According to CCSD(T)//ωB97X-D3(BJ), the gas-phase dissociative ionization e⁻ + SiCl2(OSiMe3) → SiCl(OSiMe3) + Cl⁺ + 2 e⁻ (remark: not checked against measurements) has a thermochemical threshold energy at 0 K of 15.63 eV.
At the ωB97M-V//ωB97X-D3(BJ) level, the gas-phase ion-pair formation e⁻ + IrCp(CO)(thf) → IrCp(CO)⁻ + THF⁺ + e⁻ (thf: tetrahydrofuran) (remark: not checked against measurements) shows a thermochemical threshold energy at 0 K of 8.85 eV.
According to ωB97M-V//ωB97X-D3(BJ), the gas-phase dissociative electron attachment e⁻ + Hf(vinyl)(NMe2)3 → Hf(vinyl)(NMe2)2 + NMe2⁻ (remark: not checked against measurements) has a thermochemical threshold energy at 0 K of 3.74 eV.
At the ωB97M-V//ωB97X-D3(BJ) level, the gas-phase channel e⁻ + W(CO)<sub>4</sub>·C4H8O → W(CO)<sub>4</sub> + C4H8O•⁺ + 2 e⁻ (thf: tetrahydrofuran) (remark: not checked against measurements) shows a thermochemical threshold energy at 0 K of 10.77 eV.
According to PBE0-D3(BJ)//ωB97X-D3(BJ), the gas-phase dissociative ionization e⁻ + Sb(NCO)3 → Sb(NCO)2⁺ + NCO + 2 e⁻ (remark: not checked against measurements) has a thermochemical threshold energy at 0 K of 11.33 eV.
At the B2GP-PLYP-D3(BJ)//ωB97X-D3(BJ) level, the gas-phase dissociative electron attachment e⁻ + Hf(OMe)4(NCMe) → Hf(OMe)3(NCMe)⁻ + OCH3 (NCMe: acetonitrile) (remark: not checked against measurements) shows a thermochemical threshold energy at 0 K of 2.94 eV.
According to r2SCAN-D4//ωB97X-D3(BJ), the gas-phase dissociative electron attachment e⁻ + Sc(allyl)3 → Sc(allyl)2 + allyl⁻ (remark: not checked against measurements) has a thermochemical threshold energy at 0 K of 2.46 eV.
According to B2GP-PLYP-D3(BJ)//ωB97X-D3(BJ), the gas-phase dissociative electron attachment e⁻ + Y(NEtMe)2(OH) → Y(NEtMe)2 + OH⁻ (remark: not checked against measurements) has a thermochemical threshold energy at 0 K of 3.68 eV.